| Formula | Case | Functional | Remark | Initial-state Ga 1s binding-energy shift (relative to its element's mean in the defect-free film) [eV] | Initial-state Ga 1s binding-energy shift (relative to the same atom without the defect) [eV] |
|---|---|---|---|---|---|
| amorphous GaZnO_x (Ga/Zn = 2/1) | Ga atom (bonded to 5 O; 3.75 Å from the defect) at an O vacancy holding two H (charge 0; as two H on metals; the missing O was bonded to 2 Ga and 1 Zn; nearest metals Ga at 1.7 Å, Ga at 1.9 Å, Zn at 2.0 Å, Zn at 3.0 Å and Ga at 3.1 Å) | DFT-r2SCAN | not checked against measurements; a learned potential made the glass; with the core hole its sign may differ | 0.17 | 0.00 |
| amorphous GaZnO_x (Ga/Zn = 5/1) | Ga atom (bonded to 4 O; 3.14 Å from the defect) at an O vacancy (charge 0; the missing O was bonded to 3 Ga; nearest metals Ga at 1.5 Å, Ga at 1.7 Å, Ga at 2.4 Å, Ga at 3.1 Å and Ga at 3.4 Å) | DFT-r2SCAN | not checked against measurements; a learned potential made the glass; with the core hole its sign may differ | -0.10 | -0.14 |
| amorphous 1:4:1 indium-gallium-zinc oxide | Ga atom (bonded to 4 O; 2.62 Å from the defect) at an O vacancy (charge 0; the missing O was bonded to 1 In, 1 Ga and 1 Zn; nearest metals In at 2.3 Å, Zn at 2.3 Å, Ga at 2.6 Å, Ga at 2.6 Å and Zn at 3.2 Å) | DFT-r2SCAN | not checked against measurements; a learned potential made the glass; it may ionize in a larger cell; includes a lasting rearrangement of the glass; with the core hole its sign may differ | -0.10 | 0.00 |
| amorphous InGaO_x (In/Ga = 1/5) | Ga atom (bonded to 4 O; 2.49 Å from the defect) at an O vacancy holding one H (charge -1; as H on metal; the missing O was bonded to 1 In and 2 Ga; nearest metals Ga at 1.7 Å, In at 1.8 Å, Ga at 2.2 Å, Ga at 3.2 Å and Ga at 3.3 Å) | DFT-r2SCAN | not checked against measurements; a learned potential made the glass; metals trap two of the electrons, and in HSE06 such forms are almost never as stable as charge +1; without the cell's charged background, about 0.2 eV higher per unit of positive charge; with the core hole its sign may differ | -0.19 | -0.01 |
| amorphous GaZnO_x (Ga/Zn = 1/1) | Ga atom (bonded to 4 O; 3.91 Å from the defect) at interstitial H (charge -1; as H on metal; nearest metals Zn at 1.6 Å, Zn at 1.8 Å, Ga at 3.1 Å, Ga at 3.1 Å and Zn at 3.3 Å) | DFT-r2SCAN | not checked against measurements; a learned potential made the glass; usually not the lowest form at this charge; without the cell's charged background, about 0.2 eV higher per unit of positive charge; with the core hole its sign may differ | 0.27 | 0.05 |
| amorphous Ga2O3 | Ga atom (bonded to 5 O; 2.98 Å from the defect) at an O vacancy (charge 0; the missing O was bonded to 3 Ga; nearest metals Ga at 1.4 Å, Ga at 1.8 Å, Ga at 2.2 Å, Ga at 2.8 Å and Ga at 3.0 Å) | DFT-r2SCAN | not checked against measurements; a learned potential made the glass; with the core hole its sign may differ | -0.01 | 0.11 |
| amorphous InGaO_x (In/Ga = 1/1) | Ga atom (neighbours O at 1.82, 1.89 and 1.93 Å; H at 1.56 Å; nearest metal Ga at 2.88 Å; 1.56 Å from the defect) at an O vacancy with one H 3.0 Å away (charge +1; as H on metal; the missing O was bonded to 2 In and 2 Ga; the metals nearest to the vacant site are In at 2.2 Å, Ga at 2.4 Å, Ga at 2.4 Å, In at 2.8 Å and Ga at 3.4 Å) | DFT-r2SCAN | not checked against measurements; a learned potential made the glass; without the cell's charged background, about 0.2 eV higher per unit of positive charge; with the core hole its sign may differ | -0.02 | -0.05 |
| amorphous InGaO_x (In/Ga = 1/2) | Ga atom (bonded to 4 O; 4.00 Å from the defect) at interstitial H (charge -1; as H on metal; nearest metals Ga at 1.5 Å, In at 2.7 Å, Ga at 2.8 Å, Ga at 3.5 Å and Ga at 3.6 Å) | DFT-r2SCAN | not checked against measurements; a learned potential made the glass; usually not the lowest form at this charge; includes a lasting rearrangement of the glass; without the cell's charged background, about 0.2 eV higher per unit of positive charge; with the core hole its sign may differ | 0.13 | -0.17 |
| amorphous 1:3:6 indium-gallium-zinc oxide | Ga atom (bonded to 4 O; 3.96 Å from the defect) at an O vacancy holding one H (charge -1; as H on metal; the missing O was bonded to 1 Ga and 3 Zn; nearest metals Zn at 1.9 Å, Zn at 2.0 Å, Ga at 2.1 Å, Zn at 2.7 Å and Ga at 2.8 Å) | DFT-r2SCAN | not checked against measurements; a learned potential made the glass; metals trap two of the electrons, and in HSE06 such forms are almost never as stable as charge +1; without the cell's charged background, about 0.2 eV higher per unit of positive charge; with the core hole its sign may differ | -0.02 | -0.03 |
| amorphous 2:3:1 indium-gallium-zinc oxide | Ga atom (bonded to 5 O; 3.13 Å from the defect) at interstitial H (charge -1; as a hydroxyl; nearest metals Ga at 2.3 Å, Ga at 2.4 Å, In at 2.7 Å, In at 2.8 Å and In at 3.0 Å) | DFT-r2SCAN | not checked against measurements; a learned potential made the glass; metals trap two of the electrons, and in HSE06 such forms are almost never as stable as charge +1; includes a lasting rearrangement of the glass; without the cell's charged background, about 0.2 eV higher per unit of positive charge; with the core hole its sign may differ | -0.09 | 0.02 |